First-principles data

crystal	case	functional	remark	result
amorphous InGaZnO4	O atom (bonded to 1 In, 1 Ga and 1 Zn; 3.51 Å from the defect) at an O vacancy (charge +2; the missing O was bonded to 2 In and 1 Ga; nearest metals In at 2.3 Å, In at 2.5 Å, Ga at 3.0 Å, In at 3.2 Å and Ga at 3.4 Å)	r2SCAN meta-GGA	such values missed their lab check; a learned potential made the glass	C_Q(¹⁷O) 5.04 MHz; asymmetry parameter of the nuclear quadrupole interaction 0.63
amorphous mixed oxide of indium, gallium and zinc in the atomic proportions 2:1:1	O atom (bonded to 1 In, 1 Ga and 2 Zn; 3.46 Å from the defect) at interstitial H (charge +1; as a hydroxyl; nearest metals Zn at 2.5 Å, Ga at 2.5 Å, In at 2.6 Å, Ga at 2.7 Å and In at 2.8 Å)	LAK on r²SCAN geometries	such values missed their lab check; a learned potential made the glass	C_Q(¹⁷O) 2.94 MHz